{"compound": "Mg2Pd8Zn", "space_group": "P4/mmm", "system": "Pt substituting for Pd (site 1 of 3), 1 in 32", "method": "optPBE-vdW", "remark": "doubtful: it includes the strain energy of another functional's geometry", "ΔE_sub [eV]": -0.2}
{"compound": "Ti3Mo2Al intermetallic", "space_group": "P4/mmm", "system": "(110) slab, film 9.1 angstroms in thickness", "method": "LDA", "E_vac − EF [eV]": 4.8}
{"compound": "(101)-oriented RhYPO surface", "space_group": "P4/nmm", "system": "film 10.5 angstroms in thickness", "method": "HSE06", "remark": "doubtful: it includes the strain energy of another functional's geometry", "E_surf [J m⁻²]": 1.0}
{"compound": "CoNi3", "space_group": "R-3m", "system": "(11-20) surface, 3.7 Å film", "method": "PBEsol+SOC", "density of states N(E) averaged over approximately EF ± 0.2 eV [states/eV per atom]": 1.593, "largest local spin magnetic moment μ_spin [Bohr magnetons]": 1.938, "maximum absolute local orbital moment [Bohr magnetons]": 0.100}
{"compound": "ordered GaSe0.625S0.375", "space_group": "P3m1", "system": "germanium on the gallium site (site 2 of 8), sublattice concentration 1/24", "method": "r²SCAN+D3(BJ)", "remark": "doubtful", "net magnetic moment of the simulation cell (spin only) [Bohr magnetons]": 0.250, "largest local spin magnetic moment μ_spin [Bohr magnetons]": 0.046}
{"compound": "Sc4P2SbAsO16", "space_group": "Immm", "method": "HSE06", "average distance d_avg from As to the 6 nearest atoms [Å]": 1.866}
{"compound": "Rh3Al", "space_group": "P4/mbm", "method": "HSE06", "density of states N(E) averaged over approximately EF ± 0.4 eV [states/eV per atom]": 0.534}
{"compound": "Au12CuIn3 intermetallic", "space_group": "Amm2", "system": "neutral nitrogen at an interstitial site, supercell of 32 atoms", "method": "r2SCAN", "max. displacement of host atoms [Å]": 0.390}
{"compound": "zirconium tin oxide ZrSnO4", "space_group": "C2/c", "method": "OFR2", "remark": "doubtful: it includes the strain energy of another functional's geometry", "E_form [eV atom⁻¹]": -2.6}
{"compound": "yttrium palladium arsenide YPdAs2", "space_group": "P4/nmm", "system": "(100) slab, film 12.0 angstroms in thickness", "method": "PBEsol", "E_vac − EF [eV]": 4.0}
{"compound": "VMoMnFeAl", "space_group": "R3m", "system": "neutral Mn vacancy, 35-atom cell", "method": "r²SCAN+rVV10", "density of states N(E) averaged over approximately EF ± 0.4 eV [states/eV per atom]": 0.616}
{"compound": "CaAu3Zn3", "system": "(0001) film, about 10 Å thick (on the ordered crystal's own axes)", "method": "PBEsol", "E_vac − EF [eV]": 3.4}
{"compound": "Ta2Ti3Nb4 intermetallic", "space_group": "Fmmm", "method": "MS-B86bl", "density of states N(E) averaged over approximately EF ± 0.4 eV [states/eV per atom]": 1.575}
{"compound": "strontium gallium tantalum oxide SrGaTaO5", "space_group": "C2/c", "method": "LDA", "remark": "doubtful: it includes the strain energy of another functional's geometry", "E_form [eV atom⁻¹]": -3.0}
{"compound": "CaMg3Bi3 intermetallic", "space_group": "R-3", "system": "neutral antisite calcium on the magnesium sublattice, supercell of 28 atoms", "method": "PBEsol", "mean radial shift ⟨Δr⟩ of the defect's first neighbours (negative if inward) [Å]": 0.101, "max. displacement of host atoms [Å]": 0.256}
{"compound": "NaMnBi", "space_group": "P4/nmm", "system": "neutral Mn interstitial, 24-atom cell, from the pure elements", "method": "LDA", "remark": "doubtful: it includes the strain energy of another functional's geometry", "E_f [eV]": 1.8}